{"compound": "Th₂N₂ClF", "space_group": "P4/nmm", "system": "temperature: 300", "method": "DFT (r2SCAN)", "share of the heat-carrying phonons' scattering that is by four-phonon collisions at 300 K by the Boltzmann equation in r2SCAN [%]": 7, "free path beyond which half of the heat is carried at 300 K by the Boltzmann equation in r2SCAN [nm]": 8.7}
{"compound": "CeThN₂Te", "space_group": "P4/nmm", "system": "temperature: 300", "method": "DFT (r2SCAN)", "share of the heat-carrying phonons' scattering that is by four-phonon collisions at 300 K by the Boltzmann equation in r2SCAN [%]": 13, "free path beyond which half of the heat is carried at 300 K by the Boltzmann equation in r2SCAN [nm]": 17.3}
{"compound": "NbSeCl", "space_group": "P-3m1", "system": "temperature: 300", "method": "r2SCAN+D4", "share of the heat-carrying phonons' scattering that is by four-phonon collisions at 300 K by the Boltzmann equation in r2SCAN [%]": 3, "free path beyond which half of the heat is carried at 300 K by the Boltzmann equation in r2SCAN [nm]": 71.0}
{"compound": "LaThN₂Br", "space_group": "P3m1", "system": "temperature: 300", "method": "r2SCAN+rVV10", "share of the heat-carrying phonons' scattering that is by four-phonon collisions at 300 K by the Boltzmann equation in r2SCAN [%]": 10, "free path beyond which half of the heat is carried at 300 K by the Boltzmann equation in r2SCAN [nm]": 45.6}
{"compound": "IrPS", "space_group": "Pmn2₁", "system": "temperature: 300", "method": "DFT (r2SCAN)", "share of the heat-carrying phonons' scattering that is by four-phonon collisions at 300 K by the Boltzmann equation in r2SCAN [%]": 2, "free path beyond which half of the heat is carried at 300 K by the Boltzmann equation in r2SCAN [nm]": 220.4}
{"compound": "LuSF", "space_group": "Pnma", "system": "temperature: 300", "method": "DFT (r2SCAN)", "share of the heat-carrying phonons' scattering that is by four-phonon collisions at 300 K by the Boltzmann equation in r2SCAN [%]": 4, "free path beyond which half of the heat is carried at 300 K by the Boltzmann equation in r2SCAN [nm]": 34.7}
{"compound": "Rh₂UO₆", "space_group": "P-31m", "system": "temperature: 300", "method": "r2SCAN+rVV10", "share of the heat-carrying phonons' scattering that is by four-phonon collisions at 300 K by the Boltzmann equation in r2SCAN [%]": 4, "free path beyond which half of the heat is carried at 300 K by the Boltzmann equation in r2SCAN [nm]": 82.1}
{"compound": "GeTaN3", "space_group": "Cc", "system": "temperature: 300, grain: 50", "method": "DFT (r2SCAN)", "share of the heat-carrying phonons' scattering that is by four-phonon collisions at 300 K by the Boltzmann equation in r2SCAN [%]": 7, "free path beyond which half of the heat is carried at 300 K by the Boltzmann equation in r2SCAN [nm]": 16.4, "share of the lattice thermal conductivity in r2SCAN at 300 K that is left in grains of 50 nm [%]": 65}
{"compound": "RbPt₂Se₃", "space_group": "R-3m", "method": "r2SCAN+rVV10", "share of the heat-carrying phonons' scattering that is by four-phonon collisions at 300 K by the Boltzmann equation in r2SCAN [%]": 10, "lattice thermal conductivity in its best direction at 300 K by the Boltzmann equation in r2SCAN [W/(m K)]": 3.72}
{"compound": "Ga₂HfSe₄", "space_group": "P-3m1", "system": "temperature: 300", "method": "r2SCAN+D4", "share of the heat-carrying phonons' scattering that is by four-phonon collisions at 300 K by the Boltzmann equation in r2SCAN [%]": 8, "free path beyond which half of the heat is carried at 300 K by the Boltzmann equation in r2SCAN [nm]": 67.2}
{"compound": "BeAs", "space_group": "P2₁/m", "system": "temperature: 300", "method": "DFT (r2SCAN)", "share of the heat-carrying phonons' scattering that is by four-phonon collisions at 300 K by the Boltzmann equation in r2SCAN [%]": 14, "free path beyond which half of the heat is carried at 300 K by the Boltzmann equation in r2SCAN [nm]": 45.4}
{"compound": "AcPO₄", "space_group": "P6₂22", "system": "temperature: 300", "method": "DFT (r2SCAN)", "share of the heat-carrying phonons' scattering that is by four-phonon collisions at 300 K by the Boltzmann equation in r2SCAN [%]": 12, "free path beyond which half of the heat is carried at 300 K by the Boltzmann equation in r2SCAN [nm]": 34.0}
{"compound": "sodium orthotantalate (Na₃TaO₄)", "space_group": "P2/c", "system": "temperature: 300", "method": "DFT (r2SCAN)", "share of the heat-carrying phonons' scattering that is by four-phonon collisions at 300 K by the Boltzmann equation in r2SCAN [%]": 12, "free path beyond which half of the heat is carried at 300 K by the Boltzmann equation in r2SCAN [nm]": 20.9}
{"compound": "Ga₂UO₆", "space_group": "P-31m", "system": "temperature: 300", "method": "DFT (r2SCAN)", "share of the heat-carrying phonons' scattering that is by four-phonon collisions at 300 K by the Boltzmann equation in r2SCAN [%]": 3, "free path beyond which half of the heat is carried at 300 K by the Boltzmann equation in r2SCAN [nm]": 58.1}
{"compound": "Cs2GeSbAs", "space_group": "P-1", "system": "temperature: 300", "method": "r2SCAN+rVV10", "share of the heat-carrying phonons' scattering that is by four-phonon collisions at 300 K by the Boltzmann equation in r2SCAN [%]": 11, "free path beyond which half of the heat is carried at 300 K by the Boltzmann equation in r2SCAN [nm]": 11.9}
{"compound": "SrCdAsF", "space_group": "P4/nmm", "system": "temperature: 300", "method": "r2SCAN+rVV10", "share of the heat-carrying phonons' scattering that is by four-phonon collisions at 300 K by the Boltzmann equation in r2SCAN [%]": 7, "free path beyond which half of the heat is carried at 300 K by the Boltzmann equation in r2SCAN [nm]": 27.2}